| crystal | space group | system | functional | result |
|---|---|---|---|---|
| CaFe2BiO6 | R3 | nonmagnetic calculation | r2SCAN | density of states within about 0.2 eV of the Fermi level 1.290 states/eV per atom; energy relative to the ferromagnetic start 1199 meV per Fe atom |
| VZrPt2S8 | P3m1 | at 0.5 GPa | r²SCAN+D3(BJ) | change in volume -1.394 % |